Calculated properties

crystal & case & method & remark & binding energy offset of the yttrium 3d5/2 photoemission peak from the substrate's own peak [eV] & Y 3d5/2 core-level shift excluding final-state screening, relative to the same line of the substrate [eV] & final-state (screening) contribution to the Y 3d5/2 binding energy shift from the substrate line [eV] \\
\hline
bixbyite Y2O3(111) fluorinated to 3.1 bridge-bonded F atoms nm⁻² & surface Y atom (bonded to 4 O and 2 F, and to Cl of the adsorbate; 0.9 Å below the adsorbate-free surface's top heavy atom) beside reacted SiMe3Cl (split into C3H9Si (on O) and Cl (on Y)), surface coverage 0.52 nm⁻² & r2SCAN ΔSCF on r2SCAN+rVV10 geometries & its lab check passed, but had no case like this; other products may be lower; less sure for a transition metal in a compound & 0.72 & 0.65 & 0.07 \\